formula, space group, system, theory, "peak directionally averaged thermoelectric power factor for electrons, predicted by a model fit to full matrix elements [μW/(cm K²)]"
AgZn2InS4, I-42m, -, "a model fitted to full electron-phonon transport (PBEsol, on bands fitted to HSE06's)", 4.8
rhombohedral perovskite BiAlO3, -, -, "a model fitted to full electron-phonon transport (PBEsol, on bands fitted to HSE06's, with spin-orbit coupling)", 6.7
RhSbS, P213, -, "a model fitted to full electron-phonon transport (PBEsol, on bands fitted to HSE06's, with spin-orbit coupling)", 17
berndtite (stannic sulfide), P-3m1, -, "a model fitted to full electron-phonon transport (PBEsol, on bands fitted to HSE06's)", 12
MgCd4S5, I-4, -, "a model fitted to full electron-phonon transport (PBEsol, on bands fitted to HSE06's)", 3.5
KNdO2, R-3m, -, "a model fitted to full electron-phonon transport (PBEsol, on bands fitted to HSE06's)", 6.7
platinum disulphide, R-3m, carriers: electrons, "a model fitted to full electron-phonon transport (PBEsol, on bands fitted to HSE06's, with spin-orbit coupling)", 38
BaCdS2, Pnma, -, "a model fitted to full electron-phonon transport (PBEsol, on bands fitted to HSE06's)", 1.8
K3Cd2SbO6, C2/m, -, "a model fitted to full electron-phonon transport (PBEsol, on bands fitted to HSE06's)", 2.2
CuGa3P2Se2, Fmm2, carriers: electrons, "a model fitted to full electron-phonon transport (PBEsol, on bands fitted to HSE06's)", 11
SrCa3O4, Cmmm, carriers: electrons, "a model fitted to full electron-phonon transport (PBEsol, on bands fitted to HSE06's)", 6.7
Cd2SeS, I-42d, carriers: both, "a model fitted to full electron-phonon transport (PBEsol, on bands fitted to HSE06's)", 4.7
Zn4O3S, I-42m, -, "a model fitted to full electron-phonon transport (PBEsol, on bands fitted to HSE06's)", 5.3
TbHI2, R3m, -, "a model fitted to full electron-phonon transport (PBEsol, on bands fitted to HSE06's)", 12
BaSi7P10, P1, -, "a model fitted to full electron-phonon transport (PBEsol, on bands fitted to HSE06's)", 12
spinel Lu2CdS4, -, -, "a model fitted to full electron-phonon transport (PBEsol, on bands fitted to HSE06's)", 2.6
Ag2Cu2TiS4, I-42m, carriers: both, "a model fitted to full electron-phonon transport (PBEsol, on bands fitted to HSE06's)", 4.5
Zn2TeS, P-4m2, -, "a model fitted to full electron-phonon transport (PBEsol, on bands fitted to HSE06's, with spin-orbit coupling)", 5.6
CdSc2O4, Fd-3m, -, "a model fitted to full electron-phonon transport (PBEsol, on bands fitted to HSE06's)", 5.0
cesium hydrogen sulfide, I4/m, -, "a model fitted to full electron-phonon transport (PBEsol, on bands fitted to HSE06's)", 2.1
K2AuP, Cmcm, -, "a model fitted to full electron-phonon transport (PBEsol, on bands fitted to HSE06's)", 5.0
CsRb2BP2, C2/c, -, "a model fitted to full electron-phonon transport (PBEsol, on bands fitted to HSE06's)", 2.6
Rb2CdSnTe4, I-42m, -, "a model fitted to full electron-phonon transport (PBEsol, on bands fitted to HSE06's, with spin-orbit coupling)", 4.4
KZnP, P63/mmc, -, "a model fitted to full electron-phonon transport (PBEsol, on bands fitted to HSE06's)", 6.0